First-principles data

According to HSE06 on r2SCAN geometries, an O atom (bonded to 2 In and 2 Zn; 2.88 Å from the defect) at an O vacancy holding one H (charge -1; as H on metal; the missing O was bonded to 1 In and 3 Zn; nearest metals Zn at 1.7 Å, In at 2.0 Å, Zn at 2.3 Å, Zn at 3.1 Å and Zn at 3.2 Å) in a-InGaZnO4 at a low density of 4.75 g/cm³ (remark: such values missed their lab check; a learned potential made the glass; it may ionize in a larger cell; metals trap two of the electrons, and in HSE06 such forms are almost never as stable as charge +1) has a ¹⁷O quadrupolar coupling constant C_Q of 3.22 MHz. According to r2SCAN-D4//ωB97X-D3(BJ), the gas-phase dissociative ionization e⁻ + InBr3(PMe3) → InBr3 + PMe3⁺ + 2 e⁻ (remark: not checked against measurements) has a thermodynamic energy threshold E_thr at 0 K of 8.99 eV. According to harmonic transition-state theory on rev-vdW-DF2, the reaction Ti(N(CH3)2)* → Ti* + N(CH3)2* on Si/Ti-terminated Ti5Si3(0001) (remark: this method missed its lab check on barriers; the program warned about an electronic state) has a decadic logarithm of the forward rate coefficient in s⁻¹ at 200 °C of 5.6, a decadic logarithm of the forward rate coefficient in s⁻¹ at 300 °C of 6.9, a decadic logarithm of the forward rate coefficient in s⁻¹ at 400 °C of 7.8 and a log10 of the reverse rate constant in s⁻¹ at 300 °C, per site at unit coverages of 7.1. At the r2SCAN+rVV10//rev-vdW-DF2 level, the reaction 3 MoH2Cp2(g) + SiH3N(CH3)2(g) → Mo3Si(s) + 6 CpH(g) + CH3NCH2(g) + 2 H2(g) (remark: this method missed its lab check, putting depositions too far uphill) shows a ΔEel for the reaction of 1.14 eV, a reaction free energy ΔG(T = 200 °C, pi = 1 bar for each gas) of -2.60 eV, a reaction free energy ΔG(T = 300 °C, pi = 1 bar for each gas) of -3.38 eV and a reaction free energy ΔG(T = 400 °C, pi = 1 bar for each gas) of -4.13 eV.